First-principles data

Compound  Symmetry  System  Method  Remark  Result  expt.
Ca3CdF8  Pm-3m  -  WC  -  average volume per atom 13.3 Å^3/atom  -
C4F12P2  P-1  -  r2SCAN+D3(BJ)  doubtful  hole conductivity effective mass (directional harmonic mean) 3.065 m0  -
B2 ZnMn  -  on the lattice of TaMn  SCAN+rVV10  -  density of states within about 0.2 eV of the Fermi energy 0.531 states/eV per atom; Fermi velocity averaged over the Fermi surface 5.714 10⁵ m/s; near-E$_F$ spin polarization -46.26 %; maximum spin magnetic moment on a single atom 3.779 μ_B  unstrained Mn0.50Zn0.50 (alloy, β1, CsCl type, Pm-3m): ordered moment = 3.4 μB (for Mn, canted, total Mn moment, neutron diffraction)
In$_2$SnBi$_2$  C2/m  -1% biaxial strain in the (100) plane  r2SCAN  -  average volume per atom 29.4 Å^3/atom  -
Ba$_2$Hf$_3$S$_8$  C2/m  -  GLLB-SC  doubtful  effective mass of electrons 0.76 m0  -
Zn$_6$SSe$_5$  P3m1  -  Stillinger-Weber (force field)  -  min. optical phonon freq. at Γ (imag. as negative) 39.13 cm^-1  -
La$_2$Ti$_2$GeO$_9$  C2/m  -  HSE06  -  ω$_{max}$(Γ) of the simulation cell 903.9 cm^-1  -
InGa$_3$Al$_2$P$_2$As$_4$  P1  -  r2SCAN  -  ΔH$_f$ -0.51 eV per atom  -
W$_2$CrSi$_2$C$_5$  P3m1  -  PBEsol  -  average volume per atom 11.3 Å^3/atom  -
SnZr3SeTe7  Pm  -  SOGGA  doubtful: it includes the strain energy of another functional's geometry  ΔH$_f$ -0.68 eV per atom  -
BeHg3S4  I-42m  -  PET-OMAD-S (machine-learned potential)  -  C$_{44}$ 31.07 GPa; Poisson's ratio (Voigt–Reuss–Hill average) 0.345; speed of sound (longitudinal, polycrystalline) 3.701 km/s; polycrystalline transverse sound velocity 1.801 km/s; Debye temperature derived from elastic moduli 215.7 K  -
Ca$_2$SnF$_8$  C2/m  -  r2SCAN+D3(BJ)-ATM  -  average volume per atom 13.7 Å^3/atom  -